Calculated properties

Formula	Symmetry	System	Functional	Remark	Result
clean nickel (111) surface	-	ordered monolayer of the carboxylic acid C12H24O3 (R-COOH → RCOO* + ½ H2, R = 11-hydroxyundecyl), 5.5 molecules per nm², 2 per cell	rev-vdW-DF2	this kind of calculation missed its lab check; such tilts were far too large	mean tilt angle θ of the tails relative to the surface normal 24 degrees
In-Zn-O in the amorphous phase (In:Zn at. ratio 5:1)	-	O atom (of a hydroxyl; neighbours In at 2.24 Å (which has 6 O), In at 2.37 Å (6 O), In at 2.46 Å (6 O); H at 0.971 Å; 0.97 Å from the defect) at interstitial H (charge +1; as a hydroxyl; nearest metals In at 2.7 Å, Zn at 2.7 Å, In at 2.8 Å, In at 2.9 Å and In at 3.2 Å), 1 eV broadening, energy scale calibrated to ZnO's measured peak	r²SCAN with a full core hole	such values missed their lab check; a learned potential made the glass; includes a lasting rearrangement of the glass	oxygen K-edge XAS onset (0.25 Mb cross-section threshold) 533.05 eV; O K-edge absorption centroid position in the 528–548 eV window 538.87 eV; E_peak (O K-edge XAS, peak 1 of 2) 535.2 eV; energy of the 2nd of 2 peaks in the O K-edge XANES 539.2 eV
t-Hf₀.₅Zr₀.₅O₂ (101) slab in vacuum (P42/nmc, 5 cation layers)	-	indexed on a 3.6 × 3.6 × 5.2 Å cell, Hf and Zr in alternate planes, with 3 NH3 taken up on each face per 45 Å² cell	PBEsol on r²SCAN+rVV10 geometries	not checked against measurements; it may have no barrier to the lower form; only metastable	surface energy (mean of both faces, relative to the crystal and free NH3 at 0 K) 0.2 J/m²
S-adsorbed Nb(110) (θ = 3.3 S/nm², initially adsorbate-free surface)	-	reaction 1/2 S2(g) → S(surface), 0.92 nm² cell	rev-vdW-DF2//r²SCAN+rVV10	r2SCAN+rVV10 missed its lab check	average reaction energy from zero to this coverage -4.15 eV; coverage-averaged reaction energy, 1.1 nm⁻² → this coverage -4.16 eV
Mo	Im-3m	Mn-H pair (Mn on Mo's site and interstitial H), 108-site supercell, 2.80 Å apart, sharing 2 host neighbours, H beside 4 Mo	r2SCAN	not checked against measurements; the functionals find different magnetic states; this functional magnetizes the host in some of these cells, perhaps spuriously	binding energy (positive for attraction) 0.113 eV
PdSi	Pnma, No. 62	cleavage fracture on (101) planes, MnP-type structure, axes b < a < c, cut between atomic planes 0.85 Å apart, with Si outermost on both sides	r2SCAN	-	unrelaxed E_sep (opening δ = 1.4 Å) 2.551 J/m²; unrelaxed E_sep (opening δ = 1.9 Å) 2.901 J/m²; unrelaxed E_sep (opening δ = 2.6 Å) 3.107 J/m²; unrelaxed E_sep (opening δ = 3.6 Å) 3.205 J/m²; unrelaxed cleavage energy at full separation 3.245 J/m²
amorphous InGaZnO_x (In/Ga/Zn molar ratio 2/1/3)	-	O atom (bonded to 1 In and 3 Zn at 1.92 to 2.20 Å), defect-free, quenched sample 4	r2SCAN	such values missed their lab check; a learned potential made the glass	¹⁷O quadrupole coupling constant (C_Q) 1.79 MHz; η (EFG) 0.28
Ga-Zn-O in the amorphous phase (Ga:Zn at. ratio 1:5)	-	Zn atom (bonded to 5 O; 3.40 Å from the defect) at interstitial H (charge -1; as a hydroxyl; nearest metals Zn at 2.5 Å, Zn at 2.6 Å, Zn at 2.7 Å, Zn at 2.8 Å and Zn at 2.9 Å)	r2SCAN	such values missed their lab check; a learned potential made the glass; metals trap two of the electrons, and in HSE06 such forms are almost never as stable as charge +1; includes a lasting rearrangement of the glass; the sign means little, as η is near 1	⁶⁷Zn quadrupolar coupling constant C_Q -19.4 MHz; η (EFG) 0.95
*SiHI → *SiH + *I on the Co/Si-terminated CoSi₂(110) facet	-	-	optB88-vdW//rev-vdW-DF2	not checked against measurements	ΔE of reaction with adsorbates at infinite separation -0.53 eV
V atom inserted into amorphous Ru₇₀Ta₃₀	-	relaxed from the largest voids, mean over sites	r2SCAN	a learned potential made the glass	net atomic charge of V at its resting site from Bader analysis 0.97 e; Bader volume of V at its equilibrium site 9.8 Å³; magnetic moment of V at rest 0 μ_B; first-neighbour distance of the V atom at its local energy minimum 2.33 Å
substitutional carbon (C_O) with additional hydrogen near the a-Al₂O₃/a-InGaZn₄O₇ heterointerface	-	0.3 Å into the amorphous Al2O3 from interface 1	TASK	one site in one model; a metastable level in HSE06; the passivant doesn't stay bonded at the defect; includes a wider rearrangement of the stack; an unsure charge correction; the same calculation in HSE06 missed its lab check	(+6/+5) charge transition level above the VBM of amorphous InGaZn₄O₇ 0.95 eV
TiTaN₂	I4₁/amd, No. 141	F interstitial migration, in the fastest direction, nearly isotropic, under 1 bar of F2, as if the solution stayed dilute and no compound formed	r²SCAN + harmonic transition-state theory	not checked against measurements; the real crystal is probably full of vacancies, unlike this ideal one	log₁₀ of the permeability Φ (atoms m⁻¹ s⁻¹) at 100 °C -11.4; log₁₀ of the permeability Φ (atoms m⁻¹ s⁻¹) at 400 °C 1.8; log₁₀ of the permeability Φ (atoms m⁻¹ s⁻¹) at 800 °C 8.0
the reaction cyclo[C(O)CH2CH2CCHCH2CH2CH]* + O* → cyclo[C(O)CCH2CH2CHCCH2CH2]* + OH* on Pt(111)	-	-	harmonic transition-state theory on r²SCAN+rVV10//rev-vdW-DF2	the same calculation in rev-vdW-DF2 missed its lab check on barriers	log10 of the forward rate constant in s⁻¹ at 200 °C, per site at unit coverages 1.8; log10 of the forward rate constant in s⁻¹ at 300 °C, per site at unit coverages 3.7; log10 of the forward rate constant in s⁻¹ at 400 °C, per site at unit coverages 5.1; log10 of the reverse rate constant in s⁻¹ at 300 °C, per site at unit coverages 2.6
an O vacancy near the interface of monoclinic ZrO2(001) on amorphous SiO2	-	6.2 Å into the amorphous SiO2 from interface 2, at a site bonded to 2 Si	TASK	one site in one model; shallow levels aren't counted; includes a wider rearrangement of the stack	stable charge state with the Fermi level at the VBM of monoclinic ZrO₂ 2 e; most stable charge state with the Fermi level at the conduction-band minimum of monoclinic ZrO₂ 0.00 e
(100)-oriented Si₀.₅Ge₀.₅ in the 2×1 dimer reconstruction with one chemisorbed Cl at every dimer atom	-	surface Cl atom (bonded to Al of the adsorbate; 2.2 Å above the adsorbate-free surface's top heavy atom) beside reacted AlEt3 (split into C4H10AlCl (with Cl from the slab, with no bond to the surface) and C2H5 (on Si)), coverage 0.82 per nm²	r²SCAN+rVV10	one random arrangement of the alloy; other products may be lower	interatomic distance of the Cl-Al bond (substrate to adsorbate) 2.14 Å
gaseous YCl2(OSiMe3)	-	name: dichloro(trimethylsiloxo)yttrium	ωB97X-D3(BJ)	-	net Hirshfeld charge on the Y atom 0.93 e; Hirshfeld charge on each Cl atom -0.32 e; trimethylsiloxo ligand Hirshfeld charge -0.28 e
pristine Rh(111)	-	band of the C-H stretch of CH bonded to two C and Rh (the higher in wavenumber of 2 such; 4 modes per cell) at the reacting site after the step RuCp2 → Ru(C5H5)* + C5H5*, 1.0 nm² cell	PBEsol	not checked against measurements; the product may have lower forms	infrared intensity per cell for polarization perpendicular to the surface 1.8 km/mol
elementary step SiH₂Cl₂* → SiHCl₂* + H* on the Si-terminated (10-12) surface of NbSi₂ at a preadsorbed Si coverage of 13.7 nm⁻²	-	1.53 nm² cell	harmonic transition-state theory on RPBE//rev-vdW-DF2	the surface itself rearranges; the layer has a lower arrangement that the search missed	log10 of the reverse rate constant in s⁻¹ at 300 °C, per site at unit coverages -2.3
dissociation of adsorbed MoO₂Br₂ into adsorbed MoO₂Br and Br on the Cl-covered, Si-terminated Mo₃Si(110) surface (7.4 Cl nm⁻²)	-	1.35 nm² cell	harmonic transition-state theory on optB88-vdW//rev-vdW-DF2	the same calculation in rev-vdW-DF2 missed its lab check on clean surfaces' barriers; the layer rearranges into a higher form than its reference, and a lower one may exist; the barrier may be far too high, as the top wasn't joined to the reactant; no saddle, as the path falls straight to the products; may be too fast, as any rise to the separated fragments isn't counted	base-10 logarithm of the forward reaction rate constant in s⁻¹ at 200 °C 1.7; base-10 logarithm of the forward reaction rate constant in s⁻¹ at 300 °C 3.4; base-10 logarithm of the forward reaction rate constant in s⁻¹ at 400 °C 4.6; log10(reaction probability per collision from the gas) at 300 °C, site blocking by the layer ignored -2.2
first transition state in the aqueous cleavage of the Si-H bond of SiH2(GeH3)-H (a cluster model of SiGe) by F⁻ with NH4⁺	-	3 further explicit waters, etchant at 1 mol/L, its parts already together, associative path; at this point: Si-F forms	B3LYP-D4/C-PCM	-	d(Si–H) for the bond to the leaving group 1.483 Å; imaginary-mode frequency ν_i (magnitude) 106 cm^-1; incipient Si–F bond length 2.271 Å; angle between the forming bond and the leaving-group bond 79 degrees
Ge substituting for Cu at the coincidence interface of Al-terminated θ-CuAl2(001) with two sheets of graphene	-	one solute atom per 1.08 nm², matched at 3:20 surface cells, rotated by 15°, graphene strained by 3.5% and -0.4%	RPBE+D4	not checked against measurements; an idealized interface, with no sites tried inside the graphene; its dispersion energy is unsure; its electronic state is unsure	lowest segregation energy, referenced to a substitutional site in bulk CuAl₂ (negative values favour segregation) -0.40 eV
bare Ti(0001) surface	-	C atom (in C5HF4O2; bonded to 2 C and O) of reacted hexafluoroacetylacetone (enol) (split into C5HF4O2 (on Ti), 2 × F (on Ti) and H (on Ti)), coverage 0.84 per nm²	PBEsol ΔSCF on r²SCAN+rVV10 geometries	its lab check passed, but had no case like this; other products may be lower	binding energy of the C 1s photoemission line (zero at the Fermi level, calibrated using one measured line) 286.52 eV
ordered Ga₀.₂₅Al₀.₇₅P	P-43m, No. 215	point defect Li_Ga, an ordered alloy	DD-RSH-CAM	a charge may not be stable	q_max (stable charge states) 4 e
gas-phase dissociative electron attachment e⁻ + Sn(dmae)2 → Sn(dmae)⁻ (rearranged) + dmae	-	dmae: 2-dimethylaminoethoxo	PBE0-D3(BJ)//ωB97X-D3(BJ)	not checked against measurements	thermochemical reaction threshold ΔE(0 K) 3.39 eV